Simulation summary

r2SCAN+rVV10 run on silanol-terminated SiO2 (α-cristobalite, (101) face) with 4.9 single ≡Si–OH sites per nm², surface O atom (bonded to H and Si, and to Mo of the adsorbate; level with the adsorbate-free surface's top heavy atom) beside the adsorbed product of the step O-MoCl2(OH)2* + H2O → O-MoCl(OH)3* + HCl (earlier: MoCl5 binds at O-H and loses Cl as HCl, then H2O replaces the grafted group's Cl with OH, releasing HCl (twice)), coverage 0.61 per nm² (remark: the product may have lower forms) finished: d(O–H) = 0.97 Å, d(O–Si) = 1.65 Å, O–Mo bond length to the adsorbate = 2.47 Å